Computed values

MnNiH₄ (space group P4/mmm); optB86b-vdW (remark: doubtful: a reported test of magnetic order or of stability may not show what is said of it); magnetic moment per atom 0.43 μB/atom
LaCrO3 (space group Pm-3m); WC (remark: not the ground state); magnetic moment per atom 0.60 μB/atom
BaCoSO (space group Cmcm); PBEsol; magnetic moment per atom 0.71 μB/atom
RbMn₃As₅O₁₉ (space group Cm); PBE+U; magnetic moment per atom 0.32 μB/atom
Rb₂Fe₂Zn₄O₇ (space group P4₂/mnm); r2SCAN; magnetic moment per atom 0.00 μB/atom
AuNi (space group P4/mmm); PBE; magnetic moment per atom 0.19 μB/atom
TaCoAl2 (space group Fmmm), +1.6% uniaxial strain along [010]; PBEsol; magnetic moment per atom 0.00 μB/atom
Na2FeVO4 (space group C2/m); PBE; magnetic moment per atom 0.62 μB/atom